nitrogen substituting for oxygen near the interface of amorphous Al2O3 on amorphous In3GaZn2O8, 2.4 Å into the amorphous In3GaZn2O8 from interface 1 by DFT (r2SCAN) (remark: one site in one model; one charge is only metastable; the glass itself may hold the carrier; includes a wider rearrangement of the stack; the same calculation in HSE06 missed its lab check) => E(+2/+1) − EV, with EV of amorphous In3GaZn2O8 1.32 eV
C on O's site with added H near the interface of amorphous HfO2 on amorphous In3GaZn2O8, 0.5 Å into the amorphous In3GaZn2O8 from interface 1 by hybrid DFT (HSE06) (remark: one site in one model; a metastable level; the glass itself may hold the carrier; this method missed its lab check) => E(+2/+1) − EV, with EV of amorphous In3GaZn2O8 2.02 eV, E(0/-1) − EV, with EV of amorphous In3GaZn2O8 1.95 eV